Computed values

orthorhombic CrMnRu₄ (space group Amm2)
functional: r²SCAN + SOC
orbital moment μ_L of Cr for spins parallel to [0.19 1 0.07]: 0.017 Bohr magnetons
orbital moment μ_L of Mn for spins parallel to [0.19 1 0.07]: 0.038 Bohr magnetons
orbital moment μ_L of Cr for spins parallel to [1 0.84 −0.69]: 0.006 Bohr magnetons
orbital moment μ_L of Mn for spins parallel to [1 0.84 −0.69]: 0.029 Bohr magnetons

MoCoIr2 (space group Amm2)
functional: r²SCAN + SOC
μ_orb of Co (spins ∥ b): 0.041 Bohr magnetons

orthorhombic Mn₃Fe (space group Pmmm)
functional: r²SCAN + SOC
local orbital moment on Fe for spin quantisation along the a axis: 0.043 Bohr magnetons
μ_orb of Fe (spins ∥ b): 0.041 Bohr magnetons

monoclinic Li₂Cu₂IrO₆ (space group C2/m)
functional: r²SCAN + SOC
orbital moment μ_L of Cu for spins parallel to [0.62 0 1]: 0.043 Bohr magnetons
orbital moment μ_L of Ir for spins parallel to [0.62 0 1]: 0.007 Bohr magnetons
orbital moment μ_L of Cu for spins parallel to [1 0 −0.31]: 0.067 Bohr magnetons
orbital moment μ_L of Ir for spins parallel to [1 0 −0.31]: 0.019 Bohr magnetons

cubic MnRh₃S₄ (space group P4̄3m)
functional: r²SCAN + SOC
local orbital moment on Mn for spin quantisation along the a axis: 0.001 Bohr magnetons
local orbital moment on Rh for spin quantisation along the a axis: 0.018 Bohr magnetons
local orbital moment on S for spin quantisation along the a axis: 0.002 Bohr magnetons
μ_orb of Mn (spins ∥ b): 0.003 Bohr magnetons
μ_orb of Rh (spins ∥ b): 0.023 Bohr magnetons
μ_orb of S (spins ∥ b): 0.002 Bohr magnetons

tetragonal Eu₂H₂IBr (space group P4mm)
functional: r²SCAN + SOC
m_orb(I) for M ∥ c: 0.004 Bohr magnetons
local orbital moment on I for spin quantisation along the a axis: 0.004 Bohr magnetons

Fe2Pd8Pt (space group C2/m)
functional: r²SCAN + SOC
orbital moment μ_L of Fe for spins parallel to [−0.45 0 1]: 0.060 Bohr magnetons
orbital moment μ_L of Pt for spins parallel to [−0.45 0 1]: 0.120 Bohr magnetons
μ_orb of Fe (spins ∥ b): 0.057 Bohr magnetons
μ_orb of Pt (spins ∥ b): 0.141 Bohr magnetons

TiCoIr2 (space group P4/mmm)
functional: r²SCAN + SOC
m_orb(Co) for M ∥ c: 0.065 Bohr magnetons
local orbital moment on Co for spin quantisation along the a axis: 0.050 Bohr magnetons